Computed values

Q: What does DFT-PBEsol give for SnGeSi12 (R3m) (+1.5% biaxial strain in the (0001) plane)?
A: The ε⊥ (normal to the (0001) plane) is -0.693 %.

Task: estimate the PBE+D3(BJ) result for S4TaW (P-6m2, #187) (-2% biaxial strain in the (0001) plane).
Answer: ε⊥ (normal to the (0001) plane) 0.487 %

Task: estimate the DFT-PBEsol result for mercuric sulfide (HgS) (P63mc, #186) (+2.25% biaxial strain in the (0001) plane).
Answer: ε⊥ (normal to the (0001) plane) -2.020 %

Q: What does DFT-PBE give for hexagonal trinickel nitride (-1% biaxial strain in the (0001) plane)?
A: The ε⊥ (normal to the (0001) plane) is 1.145 %.

Task: estimate the DFT-PBEsol result for berlinite-type boron orthophosphate (+3% biaxial strain in the (0001) plane).
Answer: ε⊥ (normal to the (0001) plane) -1.154 %

Q: What does DFT-PBEsol give for ordered Mg0.5Zn0.5Ga0.5Al1.5O4 (R3m, #160) (-0.8% biaxial strain in the (0001) plane)?
A: The ε⊥ (normal to the (0001) plane) is 0.453 %.

Task: estimate the DFT-PBEsol result for CsF6HfK (P3m1, #156) (+1.2% biaxial strain in the (0001) plane).
Answer: ε⊥ (normal to the (0001) plane) -0.952 %

Q: What does PBE+D3(BJ) give for ordered WSe0.25S1.75 (R3m, #160) (-1% biaxial strain in the (0001) plane)?
A: The ε⊥ (normal to the (0001) plane) is 0.523 %.

Task: estimate the DFT-PBEsol result for C5Ta4Zr (R-3m, #166) (-3% biaxial strain in the (0001) plane).
Answer: ε⊥ (normal to the (0001) plane) 2.287 %

Q: What does DFT-r2SCAN give for Cd4HgSe5 (P3m1) (-1.2% biaxial strain in the (0001) plane)?
A: The ε⊥ (normal to the (0001) plane) is 1.095 %.

Task: estimate the DFT-PBEsol result for MnTe (P63/mmc) (+2.4% biaxial strain in the (0001) plane).
Answer: ε⊥ (normal to the (0001) plane) -1.903 %

Q: What does DFT-PBE give for θ-tantalum mononitride (P-6m2, #187) (+1.5% biaxial strain in the (0001) plane)?
A: The ε⊥ (normal to the (0001) plane) is -0.512 %.

Q: What does DFT-r2SCAN give for MgTi4O8 (R-3m) (+0.8% biaxial strain in the (0001) plane)?
A: The ε⊥ (normal to the (0001) plane) is -0.572 %.

Q: What does DFT-PBEsol give for NiPtTe2 (R3m, #160) (-0.8% biaxial strain in the (0001) plane)?
A: The ε⊥ (normal to the (0001) plane) is 1.028 %.

Task: estimate the DFT-PBE result for K2CdSe2O6 (R-3m) (+0.5% biaxial strain in the (0001) plane).
Answer: ε⊥ (normal to the (0001) plane) -0.330 %

Q: What does DFT-PBE give for Bi2FeO6Sc (R3, #146) (-1% biaxial strain in the (0001) plane)?
A: The ε⊥ (normal to the (0001) plane) is 0.688 %.